First-principles data

Calculations on N4SiSnZn2 (#82) (T = 600 K) with r2SCAN yield a lattice thermal conductivity within one 100 nm grain (a) of 8.3 W/(m K), a lattice thermal conductivity within one 100 nm grain (b) of 8.3 W/(m K) and a lattice thermal conductivity within one 100 nm grain (c) of 7.9 W/(m K). Calculations on KMnAs (P4/nmm) (at 300 K) with r2SCAN+rVV10 yield a lattice thermal conductivity within one 100 nm grain (a) of 5.3 W/(m K), a lattice thermal conductivity within one 100 nm grain (b) of 5.3 W/(m K) and a lattice thermal conductivity within one 100 nm grain (c) of 1.5 W/(m K). With r2SCAN+rVV10, we obtain for I-Cu2WS4 (I-42m) (at 300 K) a lattice thermal conductivity within one 100 nm grain (a) of 6.4 W/(m K), a lattice thermal conductivity within one 100 nm grain (b) of 6.4 W/(m K) and a lattice thermal conductivity within one 100 nm grain (c) of 0.83 W/(m K). With r2SCAN+U, we obtain for C2Co3O10Se2 (#12) (T = 300 K) a lattice thermal conductivity within one 100 nm grain (a) of 3.6 W/(m K), a lattice thermal conductivity within one 100 nm grain (b) of 3.0 W/(m K) and a lattice thermal conductivity within one 100 nm grain (c) of 1.8 W/(m K). Calculations on CuPt-type In0.5Ga0.5As (T = 300 K) with r2SCAN+rVV10 yield a lattice thermal conductivity within one 100 nm grain (a) of 9.3 W/(m K), a lattice thermal conductivity within one 100 nm grain (b) of 9.3 W/(m K) and a lattice thermal conductivity within one 100 nm grain (c) of 6.9 W/(m K). Calculations on alpha-BeO4S (T = 600 K) with r2SCAN yield a lattice thermal conductivity within one 100 nm grain (a) of 5.9 W/(m K), a lattice thermal conductivity within one 100 nm grain (b) of 5.9 W/(m K) and a lattice thermal conductivity within one 100 nm grain (c) of 4.8 W/(m K). With r2SCAN+U, we obtain for ilmenite-type MnO3Sn (#148) (T = 300 K) a lattice thermal conductivity within one 100 nm grain (a) of 5.5 W/(m K), a lattice thermal conductivity within one 100 nm grain (b) of 5.5 W/(m K) and a lattice thermal conductivity within one 100 nm grain (c) of 4.0 W/(m K). Calculations on magnesium nickel cobalt oxide (MgNiCo3O8) (#166) (T = 600 K) with r2SCAN+U yield a lattice thermal conductivity within one 100 nm grain (a) of 8.4 W/(m K), a lattice thermal conductivity within one 100 nm grain (b) of 8.4 W/(m K) and a lattice thermal conductivity within one 100 nm grain (c) of 3.0 W/(m K). Calculations on thallium europium molybdenum oxide (TlEuMo2O8) (#126) (T = 300 K) with r2SCAN yield a lattice thermal conductivity within one 100 nm grain (a) of 0.93 W/(m K), a lattice thermal conductivity within one 100 nm grain (b) of 0.93 W/(m K) and a lattice thermal conductivity within one 100 nm grain (c) of 1.1 W/(m K). Calculations on O7Si2Tm2 (#12) (T = 600 K) with r2SCAN yield a lattice thermal conductivity within one 100 nm grain (a) of 4.0 W/(m K), a lattice thermal conductivity within one 100 nm grain (b) of 2.3 W/(m K) and a lattice thermal conductivity within one 100 nm grain (c) of 3.0 W/(m K). With r2SCAN+rVV10, we obtain for silver tin arsenide (AgSn2As3) (#9) (T = 600 K) (remark: metallic, and in good metals electrons carry most of the heat; the lattice part leaves out scattering by electrons, so may be too high) a lattice thermal conductivity within one 100 nm grain (a) of 0.99 W/(m K), a lattice thermal conductivity within one 100 nm grain (b) of 0.93 W/(m K) and a lattice thermal conductivity within one 100 nm grain (c) of 1.1 W/(m K). With r2SCAN, we obtain for alpha-GeTa3 (T = 600 K) (remark: metallic, and in good metals electrons carry most of the heat; the lattice part leaves out scattering by electrons, so may be too high) a lattice thermal conductivity within one 100 nm grain (a) of 1.6 W/(m K), a lattice thermal conductivity within one 100 nm grain (b) of 1.6 W/(m K) and a lattice thermal conductivity within one 100 nm grain (c) of 2.8 W/(m K).